DFT results

| Crystal | Space group | Method | Remark | Result |
|---|---|---|---|---|
| barium trisulfide | Aea2, no. 41 | PBEsol+D3 | without LO-TO splitting | highest zone-center phonon frequency 463 cm-1 |
| SrCd2H6 | P-31m, no. 162 | PET-OMat-S+D3(BJ) (machine-learned potential) | - | volume 13.8 Å³/atom |